Calculated properties

HfPtSi (space group Imm2, No. 44)
functional: LDA
formation energy: -1.09 eV per atom

SrCaNI (space group P3̄m1, No. 164), (0001) plane strained biaxially by -1%
functional: MACE-MPA-0+D3(BJ) (machine-learned potential)
mean atomic volume: 23.9 A^3/atom

NiZnSi (space group Pmmm, No. 47)
functional: PBEsol
remark: without LO-TO splitting
highest Γ-point phonon frequency: 408 1/cm

WAg₈ (space group I4/mmm, No. 139)
functional: SevenNet-l3i5 (machine-learned potential)
remark: without LO-TO splitting
highest Γ-point phonon frequency: 180 1/cm

Ag₂HgSiSe₄ (space group I4̄2m, No. 121), applied [110]–[001] shear of +4.5%
functional: PBEsol
remark: without LO-TO splitting
highest Γ-point phonon frequency: 396 1/cm

ScPdCuGe₂ (space group I4̄m2, No. 119)
functional: PBEsol
remark: without LO-TO splitting
highest Γ-point phonon frequency: 307 1/cm

SrMg₂InSn (space group I4mm, No. 107), applied [110]–[001] shear of +1.8%
functional: r2SCAN
remark: without LO-TO splitting
highest Γ-point phonon frequency: 235 1/cm

K₂GaO₂F (space group P3̄m1, No. 164)
functional: r2SCAN+rVV10
remark: doubtful: it includes the strain energy of another functional's geometry
formation energy: -2.25 eV per atom

Sc₂Ge (space group P3̄m1, No. 164)
functional: HSE06+D3(BJ)
mean atomic volume: 24.2 A^3/atom

V2Co3Al (space group P4/mmm)
functional: r2SCAN
net spin moment: 0.69 μ_B/atom

YPdCdGe2 (space group F222)
functional: AM05
mean atomic volume: 19.0 A^3/atom

MnCo₃Ga₄ (space group P4/mmm, No. 123)
functional: SCAN+rVV10
formation energy: -0.23 eV per atom

NaPSe₂ (space group R3m, No. 160)
functional: HSE06
remark: doubtful: it includes the strain energy of another functional's geometry
formation energy: -0.33 eV per atom

AgSbF₆ (space group R3̄, No. 148)
functional: HISS
lowest zone-center optical phonon frequency (negative if imaginary): 32.02 1/cm

ordered Mg₂Sn₀.₇₅Ge₀.₂₅ (space group Pm3̄m, No. 221)
functional: PBEsol
ρ: 3.525 g/cm3
avg. NN distance r_NN: 2.839 angstrom
unit-cell parameter a: 6.646 angstrom
average distance d_avg from Ge to the 8 nearest atoms: 2.819 angstrom
average distance d_avg from Sn to the 8 nearest atoms: 2.898 angstrom

Mn₃FeB₄ (space group Pm, No. 6)
functional: PBEsol+SOC
net spin moment: 0.90 μ_B/atom